First-principles data

compound	symmetry	method	remark	magnetic moment [μB/atom]
NdAuBi₂	P4/nmm	r2SCAN+rVV10	4f moments left out	0.00
LiFeSiO₄	I4̄	r2SCAN+rVV10	-	0.00
BaSrThHfO₆	R3	r²SCAN	-	0.00
HfWO₅	P4/nmm	HSE06	-	0.00
Cs2RhN2	P-3m1	r²SCAN	-	0.00
NaVN₂	I4̄2d	GGA-PBE	-	0.00
FeB₂O₃F₂	C2	r2SCAN+U	-	0.00
KBr2Cl	P213	r²SCAN	-	0.00